First-principles data

DFT (PBEsol) gives orthorhombic Ba4BiI5 in #71 (+2.25% shear deformation between [010] and [001]) a harmonic average of the effective mass of holes over crystal directions of 0.503 m_0, an E_strained − E_unstrained of 0.295 meV/atom and a τ_shear of 0.090 GPa. DFT (PBEsol) predicts that Mg3SeTe2 in I-4m2 (remark: doubtful) has a harmonic average of the effective mass of holes over crystal directions of 0.442 m_0. mBJ gives tetragonal KAgTlAlS4 in #82 a harmonic average of the effective mass of holes over crystal directions of 1.833 m_0. r2SCAN+rVV10 gives tetragonal Sn5Ge3O8 in #99 (+0.75% (001) biaxial strain) a harmonic average of the effective mass of holes over crystal directions of 3.312 m_0, an E_strained − E_unstrained of 1.020 meV/atom and an average of the two in-plane principal stresses (tension taken as positive) of 1.555 GPa. DFT (PBEsol) gives LaBiAl2O6 in P-3m1 a harmonic average of the effective mass of holes over crystal directions of 1.913 m_0 and a median optical excitation energy of 7.491 eV. DFT (PBEsol) predicts that cubic PtN2 in #205 (-1% (111) biaxial strain) has a harmonic average of the effective mass of holes over crystal directions of 0.276 m_0, an E_strained − E_unstrained of 3.168 meV/atom and an average of the two in-plane principal stresses (tension taken as positive) of -5.573 GPa. vdW-DF-cx predicts that rhombohedral InGe3O6H3 in #160 (remark: doubtful) has a harmonic average of the effective mass of holes over crystal directions of 1.950 m_0. r2SCAN meta-GGA gives HfSeH2 in R3m (remark: doubtful) a harmonic average of the effective mass of holes over crystal directions of 0.918 m_0.